Q: What does GW (G0W0@PBE) give for hexagonal tin monocarbide (#186) (+3% biaxial strain in the (0001) plane)?
A: The calculated smallest direct gap is 0.833 eV.